cubic FeCo7 (Fm-3m) / r2SCAN meta-GGA / average DOS within approximately ±0.2 eV of the Fermi level 0.607 states/eV per atom / spin polarization ratio near the Fermi energy -61.06 % / maximum site-projected spin moment 2.873 Bohr magnetons
monoclinic C10H6O6 (C2/c), under 3 GPa / HSE06+D3 / theoretical direct gap Eg,dir 3.217 eV
trigonal HfV3S5Te3 (P3m1) / r2SCAN+D3(BJ) / net magnetization 0.31 Bohr magnetons per atom
orthorhombic Fe3Pd3Mn2 (Pmmm) / GGA-PBEsol (remark: not the ground state) / ρ 9.342 g/cm³ / average nearest-neighbour interatomic distance 2.600 Å / lattice parameter a 3.588 Å / lattice parameter b 3.763 Å / unit cell dimension c 7.856 Å / mean distance d_avg of the 12 nearest atoms from the Mn site 2.660 Å
triclinic Co2PdPtNi5 (P-1), P-1 ordering, 100% unlike pairs / GGA-PBEsol (remark: doubtful: it relaxed to a cell whose proportions differ from the given one's by over 8%) / E_f 0.00 eV atom⁻¹
rhombohedral BeMg3S2Te2 (R3m) / MACE-MPA-0 (machine-learned potential) / E_f -0.98 eV atom⁻¹
monoclinic FeCo3Pt (P21/m) / r2SCAN meta-GGA / atomic volume 12.1 Å³ per atom
tetragonal Ru3Co2 (I4/mmm), under uniaxial strain of -2.4% in the [001] direction / PBEsol+DMFT / largest persistent d-electron local moment in the paramagnet 0.614 Bohr magnetons / max. instantaneous d moment 1.588 Bohr magnetons / mass enhancement m*/m 1.763
RuInO4 (P21/c) / HSE06 hybrid DFT / net magnetization 0.50 Bohr magnetons per atom
cubic V3PdN (Pm-3m) / HSE06 hybrid DFT / compression modulus 260 GPa
rhombohedral Si3Ge5 (R3m), (0001)-plane biaxial strain: -1.5% / Tersoff (force field) / E_strained − E_unstrained 6.119 meV per atom / mean in-plane stress σ∥ (positive = tensile) -3.085 GPa
tetragonal YSc2InN (P4/mmm) / GGA-PBEsol / average DOS within approximately ±0.2 eV of the Fermi level 0.456 states/eV per atom / G_VRH 79.67 GPa / aggregate Young's modulus Y (VRH) 191.3 GPa / elastic stiffness coefficient c11 209.2 GPa / elastic stiffness coefficient c12 66.88 GPa / elastic stiffness coefficient c13 44.11 GPa
monoclinic Mg3SnSi2O8 (C2/m), (100)-plane biaxial strain: -1% / mTASK / theoretical Eg 3.61 eV
monoclinic Ni3Zn2PtCu9 (Cm) / r2SCAN meta-GGA / E_f -0.07 eV atom⁻¹
triclinic Ag4TeSe2 (P1) / r2SCAN-L / average DOS within approximately ±0.4 eV of the Fermi level 0.132 states/eV per atom
tetragonal Ir8Si (I4/mmm), in the unit cell of Ni8Si / r2SCAN meta-GGA / elastic stiffness coefficient c33 1586 GPa / elastic stiffness coefficient c44 596.2 GPa / Voigt-Reuss-Hill Poisson ratio ν_VRH 0.349 / speed of sound (longitudinal, polycrystalline) 7.982 km/s / polycrystalline transverse sound velocity 3.842 km/s / Debye temperature (elastic) 588.1 K
triclinic C30H20 (P-1), under 2 GPa / DFT-LDA / theoretical Eg 1.43 eV
cubic Ba2MnNbO6 (Fm-3m) / TM (remark: not the ground state) / atomic volume 13.2 Å³ per atom
NiAgCu2Al6 (P3m1) / EAM (force field) / lowest zone-centre optic mode frequency (negative when imaginary) 35.70 cm⁻¹
Cs2MgSi (Cmcm) / PET-OMat-S (machine-learned potential) / lowest zone-centre optic mode frequency (negative when imaginary) 35.32 cm⁻¹
tetragonal Cd5Sn3 (P4/mmm) / r2SCAN-L (remark: doubtful: it includes the strain energy of another functional's geometry) / E_f 0.11 eV atom⁻¹
Fe6PtPdNi2 (P4mm), -3% biaxial strain in the (001) plane / r2SCAN meta-GGA / net magnetization 1.94 Bohr magnetons per atom
HfRh4In2Si (P4/mmm), -1% biaxial strain in the (001) plane / GGA-PBEsol / atomic volume 15.3 Å³ per atom
rhombohedral Cu3AuSn6 (R-3m) / HSE06 hybrid DFT / atomic volume 21.7 Å³ per atom